Computed values

We ran B2GP-PLYP-D3(BJ)//ωB97X-D3(BJ) on the gas-phase dissociative ionization e⁻ + Zn(NHtBu)2 → Zn(NHtBu) + NHtBu⁺ (rearranged) + 2 e⁻ (remark: not checked against measurements) and found that its thermodynamic threshold energy at 0 K is 8.35 eV. We ran RPBE//rev-vdW-DF2 on the reaction CHCHCHC* → CCHCHC* + H* on Al/Ni-terminated NiAl(110) and found that its barrier height from the adsorbed reactant to the transition state is 0.80 eV. When the (10-10) IDB* in gallium(III) nitride (P63mc) (under 3% compressive strain along the plane's normal, counting the work against that constant stress, repeated every 30 Å) is calculated with r2SCAN meta-GGA (remark: not checked against measurements; a shift away from the gap comes only from the repetition), the calculated decrease in band gap is -0.024 eV, the valence-band offset relative to the perfect crystal (positive when the edge is higher) is -0.008 eV and the conduction-band-edge shift with respect to the defect-free crystal, ΔE_CBM is 0.016 eV. When the gas-phase dissociative electron attachment e⁻ + WH2Cl → WHCl + H⁻ is calculated with PBE0-D3(BJ)//ωB97X-D3(BJ) (remark: not checked against measurements), the thermodynamic threshold energy at 0 K is 2.28 eV.